ωB97X-D3(BJ) run on reactant complex of the gas-phase ligand exchange Ir(hfac)(CO)2 + BH3 → IrH(CO)2 + BH2OC(CF3)(CHC(CF3)(O)), singlet; hfac: hexafluoroacetylacetonate finished: Ir-O distance (bond that the reaction breaks) = 2.05 Å, Ir-O Mayer bond order (bond that the reaction breaks) = 0.92, B-H distance (bond that the reaction breaks) = 1.21 Å, B-H Mayer bond order (bond that the reaction breaks) = 0.96, Ir-H distance (bond that the reaction forms) = 2.76 Å, Ir-H Mayer bond order (bond that the reaction forms) = 0.00